Computed values

Task: estimate the one-shot HSE06 on r²SCAN+rVV10 orbitals and geometries result for an unsupported 6-cation-layer slab model of the (11-20) surface of α-Al2O3 (corundum, R-3c) (indexed on a 4.8 × 4.8 × 13.0 Å cell, with 2 HF taken up on each face per 36 Å² cell) (remark: not checked against measurements).
Answer: surface energy per unit area (mean of both faces, relative to the crystal and free HF at 0 K) -0.03 J m⁻², E_rel (refs. bulk R-3c α phase and free HF, 0 K) -5.6 meV per cation and reaction energy per HF taken up by the bare film (negative if exothermic) -2.393 eV